Calculated properties

Calculations on carbon [#227] (under uniaxial strain perpendicular to (111), in-plane lattice parameters fixed) with r²SCAN yield a bond length d of the most stretched C–C pair at a tensile strain of 0% of 1.541 Å, a bond length d of the most stretched C–C pair at a tensile strain of 1.2% of 1.559 Å, a bond length d of the most stretched C–C pair at a tensile strain of 3% of 1.588 Å, a bond length d of the most stretched C–C pair at a tensile strain of 6% of 1.641 Å, a bond length d of the most stretched C–C pair at a tensile strain of 9% of 1.702 Å and a bond length d of the most stretched C–C pair at a tensile strain of 12% of 1.774 Å.